Compound & Space group & Theory & Result \\
\hline
tetragonal SnAg2BeSe4 & I-42m & PET-OMat-S (machine-learned potential) & B$_{0}$ 50 GPa \\
trigonal Ru$_{2}$Al$_{3}$ & P$\bar{3}$m1 & PET-OMat-S (machine-learned potential) & mean atomic volume 15.7 A^3/atom \\
trigonal Cd$_{5}$ZnSe$_{6}$ & P3m1 & r²SCAN & mean atomic volume 27.8 A^3/atom \\
tetragonal RuRh$_{3}$ & I4/mmm & PBEsol & lowest Γ-point phonon frequency excluding acoustic modes (imaginary reported as negative) 178.7 cm⁻¹; e-ph resistivity at 300 K (I ∥ ab) 6.837 micro-ohm cm; 300 K lattice-scattering resistivity along c 8.057 micro-ohm cm; electron-phonon mass enhancement parameter λ 0.471; electronic MFP λ$_{e}$ (T = 300 K) 6.104 nm \\